* HP-Bi2O3, (10-10) in-plane biaxial strain of +1.6%: r²SCANh+SOC theoretical minimum direct band gap 2.724 eV, strain energy per atom 2.224 meV/atom, direction-averaged in-plane stress σ_ip (positive for tension) 1.296 GPa; vs measured: unstrained Bi2O3 (β, tetragonal, P-421c): band gap = 2.58 eV
* orthorhombic ClLiO2 (Cmcm, No. 63), P = 3 GPa: BEEF-vdW (remark: doubtful: the result may have an error that comes from the set-up or the analysis) lowest Γ-point phonon frequency excluding acoustic modes (imaginary reported as negative) -177.1 1/cm
* monoclinic AlAs2Ga (P2/m, No. 10): GGA-PBEsol Debye temperature Θ_D from the average sound velocity 332.0 K
* monoclinic As2F2H4Sn (C2/m, No. 12): LDA E_f -0.73 eV per atom
* triclinic Au2HPS4 (P1, No. 1): TASK (remark: doubtful) electron effective mass m* 0.96 m_0
* orthorhombic Cr3Nb (Immm, No. 71): RPA@r²SCAN E_f 0.09 eV per atom
* monoclinic Al2GaInP4 (Cm, No. 8), (001) in-plane biaxial strain of -4.5%: r²SCAN static dielectric constant κ 10.6
* monoclinic Br4F4PbSn3 (Cm, No. 8): SOGGA average electronic part of the relative permittivity 5.505, directionally averaged long-wavelength refractive index 2.346
* tetragonal GeNi2PdPtSi (P4mm, No. 99): r²SCAN E_f -0.54 eV per atom
* orthorhombic Al4AsP2Sb (Amm2, No. 38), +1.5% biaxial (001) strain at constant perpendicular cell length: r²SCAN+D3(BJ) theoretical electronic band gap 0.93 eV
* rhombohedral GaN2Sc (R-3m, No. 166): r²SCAN lattice thermal conductivity at 300 K, averaged over x, y and z 11.59 W/m·K, κ_ph(300 K) perpendicular to the c axis 12.36 W/m·K, lattice thermal conductivity parallel to c (300 K) 10.04 W/m·K, orientation-averaged phonon thermal conductivity at 300 K for isotopically pure material 11.65 W/m·K
* tetragonal Cl3Li7O2 (I4/mmm, No. 139): LDA (remark: doubtful) direction-averaged hole mass m_h (harmonic mean) 1.548 m_0
* tetragonal AsGa2In2Sb3 (P-4m2, No. 115): HSE06 (remark: doubtful: the gap is so narrow that the bands may be inverted) electron effective mass m* 0.02 m_0
* hexagonal AgAs2Ba2Ni (P-6m2, No. 187): r²SCAN (remark: doubtful) electrical resistivity at 300 K 39.4 μΩ cm
* orthorhombic InKNbTe4Tl (I222, No. 23): r²SCAN (remark: without LO-TO splitting) maximum zone-center phonon frequency (no LO-TO splitting) 267 1/cm
* monoclinic HgO6Zn5 (C2/m, No. 12): N12-SX theoretical electronic band gap 1.04 eV
* orthorhombic Al2LuN3 (Imm2, No. 44): PET-OMat-S+D3(BJ) (machine-learned potential) E_f -1.52 eV per atom
* cubic F6MgTi (Fm-3m, No. 225): AM05 lowest Γ-point phonon frequency excluding acoustic modes (imaginary reported as negative) 18.38 1/cm, average electronic part of the relative permittivity 2.215, directionally averaged long-wavelength refractive index 1.488, extraordinary minus ordinary refractive index 0.000
* orthorhombic InMn2P2 (Cmmm, No. 65), same cell size and shape as Mn2InB2: r²SCAN N(E) within ~0.2 eV of E_F 0.409 states/eV per atom
* orthorhombic Au3BGa2 (Pmm2, No. 25): PET-OMat-S (machine-learned potential) V/N 17.1 Å3/atom
* hexagonal Ba4O9Ta2 (P6_3/m, No. 176): SevenNet-l3i5 (machine-learned potential) E_f -2.96 eV per atom
* tetragonal AlAu2Ti (P4/mmm, No. 123): PBEsol+SOC N(E) within ~0.2 eV of E_F 0.650 states/eV per atom, highest spin magnetic moment among all atomic sites 0.677 Bohr magnetons, maximum absolute m_orb over all atomic sites 0.014 Bohr magnetons
* cubic AgCl6CsFrSc (F-43m, No. 216): PET-MAD-S 1.6 (machine-learned potential) modulus of rigidity (Hill average) 14.90 GPa, E_Hill 38.19 GPa, elastic tensor component C11 51.88 GPa, elastic tensor component C12 17.72 GPa, elastic tensor component C44 13.60 GPa, Poisson's ratio from the Hill-averaged bulk and shear moduli 0.281
* tetragonal BrCu2I (P4_2cm, No. 101): LDA V/N 23.8 Å3/atom